First-principles data

[scalar-relativistic ωB97M-V] an isolated pair of neutral Kr and Lu atoms, lowest electronic state found, head-on collision, by centre-of-mass energy (remark: not checked against measurements): distance of closest approach (at 1 eV) = 2.532 Å, distance of closest approach (at 3 eV) = 2.187 Å, distance of closest approach (at 10 eV) = 1.828 Å, distance of closest approach (at 30 eV) = 1.513 Å, distance of closest approach (at 100 eV) = 1.188 Å, distance of closest approach (at 300 eV) = 0.924 Å
[hybrid DFT (HSE06)] one N atom replacing one O atom in amorphous In-Ga oxide (In:Ga atomic ratio 3:1) (remark: a learned potential made the glass; not checked against measurements, and a related check on crystals missed; a single hole may be bound too weakly): standard deviation over sites of the transition level (+1/0) = 0.31 eV, standard deviation over sites of the transition level (0/-1) = 0.40 eV, standard deviation over sites of the transition level above valence band (+1/0) = 0.32 eV, standard deviation over sites of the transition level above valence band (0/-1) = 0.41 eV
[HSE06+D3(BJ)] dangling bond on oxygen bridging two hafnium atoms, with hydrogen introduced, near the interface of an amorphous HfO2 film on a single layer of WSe2, a-HfO2 side of interface 2, d = 1.0 Å (remark: one site in one model; shallow levels aren't counted; a lower structure may be missing): stable charge across the gap of monolayer WSe2 = 0.00 e
[HSE06 on r²SCAN geometries] a-InGaZnO4 obtained at a quenching rate of 270 K ps⁻¹, O atom (bonded to 1 In, 1 Ga and 1 Zn at 1.86 to 2.08 Å), quenched structure 7, no defects (remark: such values missed their lab check; a learned potential made the glass): quadrupole coupling C_Q of ¹⁷O = 5.38 MHz
[ωB97M-V//r²SCAN+rVV10] amorphous AlOF (a-AlOF), reaction Al(acac)2* + F* → Al vacancy + AlF(acac)2(g) at a top Al atom (originally bonded to 4 F and 2 O), rebuilt surface structure, A_cell = 1.39 nm² (remark: not checked against measurements; a state may be metastable; one site of one small amorphous model): desorption energy of the etch product = 5.04 eV
[B2GP-PLYP-D3(BJ)//ωB97X-D3(BJ)] gas-phase dissociation ZrMeF → ZrMe + F (remark: not checked against measurements; a ground state's spin is unsure; spin-contaminated): bond dissociation energy at 0 K = 6.73 eV
[HISS] a regular As-As bond near the interface of Al2O3 on As-terminated In0.5Ga0.5As(001), 1.2 Å into the In0.5Ga0.5As from interface 1, the upper As-terminated (001) face of In0.5Ga0.5As against Al2O3, total charge +1, reaction: among the atoms of As-H-As, a step that breaks As-As and As-H and forms As-As, O-H and Al-O (remark: one path at one site in one model; a more direct path may be much lower; more than one step, with one saddle converged; not checked against measurements): forward barrier = 2.74 eV
[r²SCAN+rVV10] surface-methylated a-SiO2 mimicking SiOCH (per nm²: 2.8 Si-CH3, 1.4 OH) with O-MoCl4* grafted by reaction of MoCl5 at O-H* (byproduct HCl), reaction MoCl4* + H2 → MoHCl3* + HCl, 1.45 nm² of surface per supercell (remark: not checked against measurements; one patch of a glass that a learned potential made; the reference surface relaxed to a lower form; the slab may have a lower form): reaction energy (from the separated reactants to the separated products) = 0.86 eV